Simulation summary

Formula  Symmetry  Case  Functional  Result
ScNbO4 (scandium niobate)  P-4m2, no. 115  -  PBE  hole effective mass mh* harmonically averaged over directions 1.271 mₑ
Ni2IrCoSi8  R-3m, no. 166  uniaxial strain ε = +2% along [0001]  PBEsol  cell length a 3.816 Å; lattice constant c 38.58 Å; crystallographic density Dx 6.074 g/cm3; average distance from each atom to its closest neighbor 2.331 Å; d_min(Ni–first shell) 2.336 Å; longest Ni bond length in the first coordination shell 2.377 Å